Relaxed structures from a DFT study of ZnEt2 adsorbed on fluorinated α-Al2O3(1-102), with 8.2 terminal F and 8.2 bridging F per nm²

They can include metastable forms and reference structures, such as a clean host or a free molecule. Learned potentials proposed many of the starting structures, and made any amorphous part.

A slab (Al60C4F40H10O70Zn), relaxed in r2SCAN+rVV10 with the first 60 atoms held:
185
Lattice="10.7983 0 0 0.6738 11.2722 0 0 0 36" pbc="T T F"
F 8.85 0.266 5
F 0.411 1.904 5.001
F 4.666 2.52 5.001
F 7.024 4.159 5.001
F 0.482 4.775 5.001
F 2.84 6.413 5.001
F 7.095 7.029 5
F 9.453 8.667 5.001
F 2.911 9.284 5.001
F 5.269 10.922 5.001
F 1.98 0.335 6.452
F 6.678 0.714 6.452
F 8.594 2.59 6.452
F 2.493 2.968 6.452
F 4.409 4.844 6.452
F 9.107 5.222 6.452
F 11.023 7.099 6.452
F 4.922 7.477 6.452
F 6.838 9.353 6.452
F 0.738 9.731 6.452
Al 8.525 0.551 6.565
Al 0.829 1.789 6.566
Al 4.34 2.805 6.566
Al 7.442 4.043 6.566
Al 10.954 5.06 6.566
Al 3.258 6.297 6.566
Al 6.769 7.314 6.565
Al 9.871 8.552 6.565
Al 2.585 9.569 6.565
Al 5.686 10.806 6.566
O 10.213 0.896 7.395
O 4.372 1.134 7.395
O 6.029 3.15 7.395
O 10.986 3.389 7.395
O 1.844 5.405 7.395
O 6.801 5.643 7.395
O 8.458 7.659 7.395
O 2.617 7.898 7.395
O 4.273 9.914 7.395
O 9.231 10.152 7.395
Al 2.865 0.33 8.176
Al 6.187 1.45 8.176
Al 9.479 2.585 8.176
Al 2.002 3.704 8.176
Al 5.295 4.839 8.176
Al 8.616 5.959 8.176
Al 1.11 7.094 8.176
Al 4.431 8.213 8.176
Al 7.724 9.348 8.176
Al 11.045 10.468 8.176
O 8.004 1.367 8.489
O 1.796 1.802 8.488
O 3.819 3.622 8.489
O 8.411 4.057 8.489
O 10.433 5.876 8.489
O 4.226 6.311 8.489
O 6.248 8.13 8.489
O 10.84 8.565 8.489
O 2.063 10.385 8.489
O 6.655 10.82 8.489
O 5.49 1.73 9.841
O 3.735 8.49 9.849
O 4.148 11.171 9.846
O 10.1 2.155 9.851
O 1.315 3.981 9.852
O 5.906 4.418 9.85
O 7.925 6.24 9.852
O 1.72 6.666 9.854
O 8.338 8.914 9.853
O 10.354 10.744 9.854
Al 8.59 0.927 10.191
Al 1.115 2.058 10.192
Al 4.412 3.188 10.195
Al 7.72 4.306 10.19
Al 11.021 5.427 10.191
Al 3.537 6.557 10.189
Al 6.839 7.696 10.193
Al 10.148 8.817 10.193
Al 2.641 9.948 10.189
Al 5.966 11.066 10.191
O 7.1 0.074 10.865
O 1.231 0.349 10.916
O 2.92 2.351 10.923
O 7.848 2.601 10.892
O 9.534 4.603 10.92
O 3.66 4.86 10.921
O 5.342 6.862 10.921
O 10.273 7.109 10.927
O 1.151 9.114 10.923
O 6.093 9.362 10.926
Al 3.047 0.64 11.624
Al 6.358 1.756 11.601
Al 9.655 2.879 11.629
Al 8.775 6.268 11.638
Al 1.27 7.403 11.628
Al 4.596 8.531 11.619
Al 7.892 9.683 11.648
Al 11.2 10.804 11.64
Al 2.194 4.013 11.66
Al 5.457 5.145 11.656
O 4.847 0.518 11.949
O 9.449 0.974 11.996
O 0.68 2.799 11.974
O 5.274 3.223 11.969
O 7.288 5.057 11.965
O 1.091 5.471 11.985
O 3.082 7.313 11.969
O 7.698 7.745 11.988
O 9.706 9.562 11.987
O 3.501 9.976 11.963
O 6.947 1.251 13.215
O 2.316 0.87 13.328
O 8.979 3.145 13.309
O 4.755 5.462 13.334
O 5.166 8.119 13.346
O 2.781 3.578 13.389
O 9.368 5.841 13.36
O 0.593 7.649 13.352
O 7.216 9.932 13.402
O 0.999 10.342 13.357
Al 1.274 2.372 13.641
Al 7.857 4.528 13.63
Al 0.394 5.721 13.65
Al 3.676 6.881 13.627
Al 6.982 8.025 13.639
Al 10.331 9.13 13.647
Al 2.812 10.233 13.62
Al 5.497 0.245 13.675
Al 8.648 1.295 13.696
Al 4.728 3.366 13.728
O 10.649 1.56 14.446
O 4.626 1.716 14.356
O 6.368 3.916 14.362
O 2.195 6.07 14.436
O 7.152 6.366 14.428
O 8.839 8.32 14.441
O 2.958 8.554 14.434
O 4.623 10.556 14.409
O 9.589 10.825 14.449
O 0.547 4.038 14.451
Al 3.26 0.884 15.087
Al 5.711 5.419 15.086
Al 8.862 6.616 15.122
Al 2.285 4.373 15.188
Al 1.54 7.661 15.241
Al 4.671 8.89 15.188
Al 8.175 9.918 15.196
Al 11.28 11.182 15.217
Al 9.907 3.087 15.285
F 8.445 1.991 15.381
F 2.199 2.311 15.433
F 4.129 4.254 15.396
F 8.766 4.612 15.368
F 10.686 6.492 15.4
F 4.592 6.886 15.391
F 6.506 8.713 15.389
F 11.213 9.12 15.384
F 2.372 11.011 15.404
F 6.282 0.03 15.572
F 3.957 0.772 16.717
F 10.339 0.139 16.819
F 1.994 4.628 16.784
F 6.144 5.377 16.759
F 8.484 6.73 16.773
F 1.958 7.558 16.82
F 4.396 9.257 16.772
F 8.566 9.719 16.785
F 10.339 3.167 16.871
F 6.065 2.462 16.971
Al 5.685 0.869 17.215
Zn 7.66 5.123 17.93
H 6.734 9.116 18.399
H 10.667 5.119 18.501
C 6.861 11.246 18.834
H 7.283 0 18.856
H 5.278 9.763 19.139
C 6.366 9.827 19.139
H 8.921 3.433 19.181
C 8.761 4.497 19.365
C 10.085 5.259 19.412
H 5.869 0.658 19.633
H 9.942 6.331 19.56
H 6.724 9.498 20.117
H 10.698 4.893 20.241
H 8.195 4.596 20.294

A slab (Al60C4F40H10O70Zn), relaxed in r2SCAN+rVV10 with the first 60 atoms held:
185
Lattice="10.7983 0 0 0.6738 11.2722 0 0 0 36" pbc="T T F"
F 8.85 0.266 5
F 0.411 1.904 5.001
F 4.666 2.52 5.001
F 7.024 4.159 5.001
F 0.482 4.775 5.001
F 2.84 6.413 5.001
F 7.095 7.029 5
F 9.453 8.667 5.001
F 2.911 9.284 5.001
F 5.269 10.922 5.001
F 1.98 0.335 6.452
F 6.678 0.714 6.452
F 8.594 2.59 6.452
F 2.493 2.968 6.452
F 4.409 4.844 6.452
F 9.107 5.222 6.452
F 11.023 7.099 6.452
F 4.922 7.477 6.452
F 6.838 9.353 6.452
F 0.738 9.731 6.452
Al 8.525 0.551 6.565
Al 0.829 1.789 6.566
Al 4.34 2.805 6.566
Al 7.442 4.043 6.566
Al 10.954 5.06 6.566
Al 3.258 6.297 6.566
Al 6.769 7.314 6.565
Al 9.871 8.552 6.565
Al 2.585 9.569 6.565
Al 5.686 10.806 6.566
O 10.213 0.896 7.395
O 4.372 1.134 7.395
O 6.029 3.15 7.395
O 10.986 3.389 7.395
O 1.844 5.405 7.395
O 6.801 5.643 7.395
O 8.458 7.659 7.395
O 2.617 7.898 7.395
O 4.273 9.914 7.395
O 9.231 10.152 7.395
Al 2.865 0.33 8.176
Al 6.187 1.45 8.176
Al 9.479 2.585 8.176
Al 2.002 3.704 8.176
Al 5.295 4.839 8.176
Al 8.616 5.959 8.176
Al 1.11 7.094 8.176
Al 4.431 8.213 8.176
Al 7.724 9.348 8.176
Al 11.045 10.468 8.176
O 8.004 1.367 8.489
O 1.796 1.802 8.488
O 3.819 3.622 8.489
O 8.411 4.057 8.489
O 10.433 5.876 8.489
O 4.226 6.311 8.489
O 6.248 8.13 8.489
O 10.84 8.565 8.489
O 2.063 10.385 8.489
O 6.655 10.82 8.489
O 10.098 2.156 9.842
O 7.917 6.237 9.85
O 1.725 6.67 9.849
O 8.334 8.922 9.849
O 10.349 10.737 9.846
O 5.485 1.723 9.853
O 1.315 3.982 9.85
O 5.909 4.417 9.852
O 3.738 8.493 9.854
O 4.147 11.178 9.856
Al 8.588 0.925 10.191
Al 1.112 2.059 10.198
Al 4.406 3.184 10.194
Al 7.723 4.3 10.19
Al 11.026 5.434 10.191
Al 3.536 6.551 10.193
Al 6.834 7.692 10.187
Al 10.153 8.809 10.187
Al 2.65 9.956 10.193
Al 5.958 11.082 10.192
O 7.09 0.095 10.926
O 1.232 0.349 10.927
O 2.919 2.348 10.917
O 7.831 2.588 10.865
O 9.529 4.606 10.899
O 3.668 4.855 10.926
O 5.345 6.862 10.919
O 10.271 7.11 10.919
O 1.159 9.11 10.916
O 6.087 9.372 10.918
Al 6.376 1.769 11.649
Al 9.648 2.889 11.602
Al 5.49 5.152 11.632
Al 8.772 6.261 11.629
Al 1.276 7.399 11.637
Al 4.59 8.535 11.619
Al 7.894 9.662 11.618
Al 11.204 10.787 11.626
Al 3.021 0.665 11.665
Al 2.169 4.007 11.662
O 9.438 0.948 11.947
O 4.849 0.547 11.993
O 0.664 2.801 11.972
O 5.287 3.225 11.978
O 7.295 5.045 11.992
O 1.092 5.489 11.969
O 3.094 7.309 11.98
O 7.692 7.736 11.968
O 9.703 9.54 11.967
O 3.513 9.994 11.979
O 8.898 3.1 13.215
O 2.798 3.583 13.331
O 4.799 5.423 13.348
O 9.374 5.851 13.334
O 5.168 8.115 13.338
O 7.211 9.906 13.346
O 1.006 10.294 13.328
O 2.339 0.903 13.389
O 6.95 1.334 13.394
O 0.598 7.648 13.364
Al 5.455 0.103 13.65
Al 4.562 3.495 13.629
Al 3.701 6.89 13.646
Al 6.977 8.002 13.622
Al 10.3 9.095 13.623
Al 2.823 10.262 13.641
Al 8.859 1.337 13.678
Al 1.105 2.453 13.74
Al 7.987 4.528 13.677
Al 0.389 5.692 13.653
O 10.576 1.428 14.341
O 4.728 1.811 14.436
O 6.4 3.815 14.43
O 0.639 4.107 14.397
O 7.117 6.366 14.414
O 8.815 8.297 14.439
O 4.62 10.581 14.437
O 9.577 10.786 14.405
O 2.241 6.11 14.463
O 2.973 8.583 14.453
Al 5.724 5.426 15.125
Al 8.851 6.568 15.141
Al 11.294 11.111 15.084
Al 3.265 0.951 15.176
Al 6.415 2.128 15.175
Al 2.211 4.411 15.238
Al 1.543 7.67 15.229
Al 8.147 9.913 15.165
Al 4.659 8.92 15.252
F 6.304 0.071 15.391
F 2.142 2.379 15.405
F 4.121 4.265 15.38
F 8.67 4.759 15.38
F 10.68 6.527 15.403
F 4.611 6.884 15.386
F 6.514 8.763 15.381
F 11.197 9.174 15.404
F 2.275 10.971 15.425
F 8.226 1.788 15.531
F 10.143 0.362 16.712
F 3.693 0.8 16.756
F 6.224 2.463 16.791
F 1.998 4.664 16.846
F 6.186 5.37 16.759
F 8.483 6.859 16.806
F 1.894 7.621 16.829
F 4.398 9.144 16.85
F 8.609 9.828 16.751
Al 8.95 1.575 17.33
F 9.701 3.044 17.366
Zn 7.788 5.521 18.061
H 7.011 0.344 18.356
C 7.907 0.822 18.757
H 9.705 10.241 19.033
H 5.937 3.425 19.235
H 7.543 1.653 19.369
C 9.375 11.099 19.62
H 8.415 3.871 19.776
C 7.662 4.661 19.77
C 6.253 4.119 20.014
H 9.589 0.283 20.066
H 5.512 4.92 20.052
H 8.764 10.719 20.441
H 7.954 5.386 20.533
H 6.207 3.588 20.969

A slab (Al60F40O70), relaxed in r2SCAN+rVV10 with the first 60 atoms held:
170
Lattice="10.7983 0 0 0.6738 11.2722 0 0 0 29" pbc="T T F"
F 8.85 0.266 5
F 0.411 1.904 5.001
F 4.666 2.52 5.001
F 7.024 4.159 5.001
F 0.482 4.775 5.001
F 2.84 6.413 5.001
F 7.095 7.029 5
F 9.453 8.667 5.001
F 2.911 9.284 5.001
F 5.269 10.922 5.001
F 1.98 0.335 6.452
F 6.678 0.714 6.452
F 8.594 2.59 6.452
F 2.493 2.968 6.452
F 4.409 4.844 6.452
F 9.107 5.222 6.452
F 11.023 7.099 6.452
F 4.922 7.477 6.452
F 6.838 9.353 6.452
F 0.738 9.731 6.452
Al 8.525 0.551 6.565
Al 0.829 1.789 6.566
Al 4.34 2.805 6.566
Al 7.442 4.043 6.566
Al 10.954 5.06 6.566
Al 3.258 6.297 6.566
Al 6.769 7.314 6.565
Al 9.871 8.552 6.565
Al 2.585 9.569 6.565
Al 5.686 10.806 6.566
O 10.213 0.896 7.395
O 4.372 1.134 7.395
O 6.029 3.15 7.395
O 10.986 3.389 7.395
O 1.844 5.405 7.395
O 6.801 5.643 7.395
O 8.458 7.659 7.395
O 2.617 7.898 7.395
O 4.273 9.914 7.395
O 9.231 10.152 7.395
Al 2.865 0.33 8.176
Al 6.187 1.45 8.176
Al 9.479 2.585 8.176
Al 2.002 3.704 8.176
Al 5.295 4.839 8.176
Al 8.616 5.959 8.176
Al 1.11 7.094 8.176
Al 4.431 8.213 8.176
Al 7.724 9.348 8.176
Al 11.045 10.468 8.176
O 8.004 1.367 8.489
O 1.796 1.802 8.488
O 3.819 3.622 8.489
O 8.411 4.057 8.489
O 10.433 5.876 8.489
O 4.226 6.311 8.489
O 6.248 8.13 8.489
O 10.84 8.565 8.489
O 2.063 10.385 8.489
O 6.655 10.82 8.489
O 5.487 1.73 9.847
O 3.737 8.491 9.848
O 4.149 11.174 9.848
O 10.095 2.156 9.851
O 1.311 3.981 9.851
O 5.907 4.416 9.852
O 7.924 6.235 9.853
O 1.722 6.667 9.853
O 8.34 8.914 9.852
O 10.354 10.745 9.854
Al 8.588 0.929 10.193
Al 1.107 2.063 10.192
Al 4.407 3.191 10.195
Al 7.724 4.31 10.193
Al 11.019 5.431 10.193
Al 3.537 6.558 10.189
Al 6.843 7.691 10.191
Al 10.154 8.812 10.194
Al 2.643 9.944 10.187
Al 5.969 11.067 10.187
O 7.093 0.075 10.872
O 1.232 0.353 10.922
O 2.915 2.353 10.919
O 7.844 2.603 10.89
O 9.531 4.602 10.918
O 3.658 4.856 10.908
O 5.346 6.863 10.913
O 10.274 7.106 10.923
O 1.157 9.114 10.921
O 6.093 9.367 10.924
Al 3.034 0.645 11.615
Al 6.359 1.773 11.606
Al 9.645 2.887 11.639
Al 5.466 5.155 11.639
Al 1.279 7.401 11.632
Al 4.603 8.524 11.623
Al 7.901 9.668 11.636
Al 11.196 10.804 11.638
Al 2.188 4.017 11.656
Al 8.78 6.262 11.653
O 4.83 0.541 11.965
O 9.441 0.975 11.992
O 0.674 2.8 11.976
O 5.27 3.223 11.982
O 7.283 5.053 11.981
O 1.091 5.472 11.985
O 3.095 7.311 11.972
O 7.702 7.737 11.984
O 9.713 9.559 11.982
O 3.509 9.982 11.962
O 6.932 1.248 13.224
O 2.349 0.892 13.344
O 8.948 3.149 13.31
O 4.745 5.428 13.306
O 0.602 7.656 13.338
O 5.188 8.113 13.343
O 2.782 3.569 13.379
O 9.369 5.84 13.359
O 7.226 9.912 13.374
O 1.005 10.354 13.351
Al 5.518 0.151 13.602
Al 3.708 6.864 13.638
Al 10.332 9.12 13.647
Al 2.805 10.212 13.607
Al 8.658 1.296 13.691
Al 1.254 2.395 13.652
Al 4.686 3.521 13.703
Al 7.853 4.561 13.673
Al 0.382 5.734 13.653
Al 7.009 8.004 13.652
O 10.623 1.56 14.434
O 6.35 3.912 14.442
O 0.546 4.04 14.448
O 2.208 6.074 14.432
O 8.845 8.32 14.44
O 2.977 8.564 14.425
O 4.66 10.59 14.397
O 9.586 10.818 14.445
O 4.71 1.798 14.514
O 7.169 6.349 14.459
Al 3.195 0.858 15.081
Al 2.25 4.403 15.227
Al 8.868 6.62 15.234
Al 4.684 8.892 15.208
Al 8.21 9.884 15.246
Al 11.265 11.183 15.22
Al 9.893 3.098 15.327
Al 5.802 5.432 15.297
Al 1.556 7.659 15.253
F 8.408 1.988 15.379
F 2.183 2.305 15.429
F 4.087 4.232 15.409
F 8.794 4.618 15.388
F 10.726 6.492 15.383
F 4.609 6.899 15.377
F 6.526 8.754 15.387
F 11.222 9.12 15.372
F 2.392 11.008 15.399
F 6.316 0.125 15.485
Al 5.594 1.65 16.11
F 4.064 0.942 16.665
F 10.373 0.128 16.819
F 1.966 4.655 16.812
F 8.563 6.952 16.803
F 2.029 7.581 16.809
F 4.378 9.358 16.751
F 8.521 9.874 16.845
F 10.441 3.072 16.862
F 6.091 5.36 16.898
F 6.348 2.54 17.212
